DFT results

We ran DFT (r2SCAN) on tetragonal Ca2SiTe4 (space group I-42m) and found that its conduction-band effective mass is 0.64 mₑ. When cubic ScNiCuZn (space group F-43m) is calculated with DFT (LDA), the formation energy is -0.3 eV atom⁻¹. When tetragonal Li4OI2 (space group I4/mmm) (in the unit cell of Li4OBr2) is calculated with DFT (r2SCAN), the average nearest-neighbor distance is 2.135 Å and the average distance from the I site to its 9 nearest neighbors is 2.843 Å. We ran optB88-vdW on orthorhombic HfSe5 (space group Cmcm) and found that its computed E_g is 0.0 eV. We ran WC on monoclinic WAs2 (space group C2/m) (under uniaxial strain of +1% in the [010] direction) and found that its computed E_g is 0.0 eV. We ran DFT (r2SCAN) on orthorhombic Sc3GaN4 (space group Cmmm) (in the unit cell of Sc3InN4) and found that its average nearest-neighbor distance is 2.245 Å and its average distance from the Ga site to its 6 nearest neighbors is 2.257 Å. When monoclinic MgHg3S2SeTe (space group Cm) is calculated with hybrid DFT (HSE06), the volume per atom is 28 Å^3/atom. When MnPd5 (space group P-62m) is calculated with DFT (r2SCAN) (remark: not the ground state), the computed E_g is 0.0 eV. When monoclinic La4Ti4SiGeO18 (space group Cm) is calculated with vdW-DF-cx (remark: doubtful: it includes the strain energy of another functional's geometry), the formation energy is -3.3 eV atom⁻¹. When LiY2AuO2Te2 (space group P-4m2) (+2.4% uniaxial strain along [100]) is calculated with OFR2, the volume per atom is 19 Å^3/atom. We ran DFT (r2SCAN) on LiNbO3-type ZnTiO3 (under uniaxial strain of -3% in the [0001] direction) and found that its computed E_g is 3.3 eV. When unstrained ZnTiO3 (R-3) is measured, the band gap is 3.1 eV. When orthorhombic SnPb3C2Ge2 (space group Pmm2) (under biaxial strain of -1.6% in the (001) plane) is calculated with r²SCAN+SOC, the D(E) averaged from about 0.2 eV below to about 0.2 eV above E_F is 0.238 states/eV per atom, the total energy per atom referenced to zero strain is 3.719 meV per atom and the mean in-plane normal stress in the tension-positive convention is -1.569 GPa.